Calculated properties

NiAl5 [P-3m1]; EAM (force field) (remark: without LO-TO splitting); top optical phonon 300 cm-1
Ce2PdIn8 [P4/mmm], -3% strain applied along the [100] axis; DFT-r2SCAN; net moment 0.19 μB/atom
chalcopyrite ZnSiAs2, -1.2% equibiaxial strain in (110); DFT-PBEsol; calculated band gap 0.89 eV; vs experiment: unstrained ZnSiAs2 (chalcopyrite, I-42d): band gap = 1.74 eV (300 K)
Hf3CrAl2C2 [P3m1]; DFT-r2SCAN (remark: doubtful: a missing or small moment may come from starting with too little spin, or none); volume 15.1 Å³/atom